Calculated properties

Task: estimate the r²SCAN+rVV10 result for Al2ReSi (P42/mnm, #136).
Answer: ΔEf -0.20 eV atom⁻¹